Task: estimate the HSE06 result for monoclinic TlSc(SeO4)2 [C2/m].
Answer: computed lowest direct bandgap 5.27 eV, computed band gap including spin-orbit coupling 5.08 eV and computed min. direct gap (incl. SOC) 5.24 eV

Q: What does r2SCAN+rVV10 give for C9H12N2O7S [P-1]?
A: The conduction-band density-of-states effective mass is 12 m_0, the effective density of states at the conduction band edge at room temperature is 1.1e+21 cm^-3, the energy distance from the lowest conduction band to the next is 0.28 eV, the effective mass of holes is 13 m_0, the density of states effective mass of holes is 12 m_0 and the N_v at room temperature is 9.8e+20 cm^-3.

Task: estimate the r2SCAN result for rhombohedral Mn2AlCr3Se8 [R-3m].
Answer: bulk modulus B 74 GPa

Task: estimate the r2SCAN result for tetragonal Pd8Pt [I4/mmm].
Answer: modulus of the Pd atomic spin moment with SO coupling 0.37 μB, modulus of the Pt atomic spin moment with SO coupling 0.41 μB and total spin moment (SOC included) 3.18 μB per formula unit

Task: estimate the r2SCAN+rVV10 result for tetragonal BaScAs [P4/nmm].
Answer: optical reflectivity R at 450 nm 25 %, optical reflectivity R at 550 nm 27 %, optical reflectivity R at 633 nm 25 % and optical reflectivity R at 650 nm 24 %

Task: estimate the r2SCAN result for Ca2PdPt4Ga3 [P-4m2].
Answer: total DOS at the Fermi energy calculated with SOC 0.44 per eV per atom

Task: estimate the r2SCAN shifted to the HSE06 gap result for tetragonal KReO4 [I41/a].
Answer: E_onset (direct absorption, α = 1/μm) 5.83 eV, computed onset–gap separation (E_onset − E_gap) 0.16 eV, E_onset (direct absorption, α = 10/μm) 5.91 eV, absorption coefficient at 589 nm from direct transitions 0.00 per μm and theoretical maximum power conversion efficiency of a 0.5 μm thick solar cell from direct absorption 0.0 %

Task: estimate the r2SCAN result for tetragonal CrRu4Al3 [I4/mmm].
Answer: first-neighbor distance r(Cr–Ru) 2.55 Å and first-neighbor distance r(Ru–Al) 2.55 Å

Task: estimate the r2SCAN+U result for SrMgCo(PO4)2 [P-1].
Answer: bulk modulus B 81 GPa

Q: What does r2SCAN+rVV10 give for Rb2TeS4 [C2/m]?
A: The V_zz(S) is 23.0 ×10²¹ V/m², the EFG asymmetry parameter η at the S site is 0.69, the S quadrupolar coupling constant C_Q (absolute value) is 38.6 MHz and the highest S NQR frequency is 20.8 MHz.

Q: What does r2SCAN+rVV10 give for rhombohedral PtRhTe3 [R-3m]?
A: The electronic density of states at the Fermi level N(E_F) is 0.51 per eV per atom.

Task: estimate the r2SCAN result for monoclinic Pd3Au2Al2 [C2/m].
Answer: Drude plasma energy ħΩ_p 6.15 eV, r.m.s. Fermi speed 8.56 ×10⁵ m/s, ρλ 11.4 ×10⁻¹⁶ Ω m², lowest Drude plasma frequency 5.21 eV, ħω_p (max) 6.66 eV and resistivity–mean free path product along the best axis 9.62 ×10⁻¹⁶ Ω m²